crystal & space group & functional & result \\
\hline
alluaudite-type AgNi$_{3}$H$_{2}$P$_{3}$O$_{12}$ & - & r2SCAN+U shifted to the HSE06 gap & direct absorption edge (α = 1 μm⁻¹) 4.78 eV; calculated blueshift of the absorption onset from the bandgap 0.07 eV; direct absorption edge (α = 10 μm⁻¹) 6.15 eV; 589 nm absorption coefficient due to k-conserving transitions 0.00 per μm; η$_{max}$ of an ideal 0.5 μm thick solar cell (direct transitions only) 0.0 % \\
In$_{8}$PdSc$_{2}$ & P4/mmm & r²SCAN & perceptual lightness L* 84; a* value 1; b* (CIELAB color) 3; CIE 1976 a,b chroma 3 \\